Simulation summary

ordered Zr0.5Ti0.5O2 (P2/c) / r2SCAN / volume 12.9 Å³/atom